First-principles data

According to TASK, N-decorated O vacancy near the interface of amorphous HfO2 on amorphous SiO2 (in the amorphous HfO2, 2.0 Å away from interface 1) (remark: one site in one model; the glass itself may hold the carrier; includes a wider rearrangement of the stack; the same calculation in HSE06 missed its lab check) has a thermodynamic charge-state transition energy (+3/-1) measured from the valence band top of amorphous HfO2 of 0.77 eV. At the HISS level, oxygen vacancy near the a-HfO2/a-Al2O3 interface (in the amorphous HfO2, 0.9 Å away from interface 1) (remark: one site in one model; a metastable level in HSE06; a nearby site is lower; a lower state of another sort isn't counted; the same calculation in HSE06 missed its lab check) shows a thermodynamic charge-state transition energy (+1/0) measured from the valence band top of amorphous HfO2 of 3.80 eV.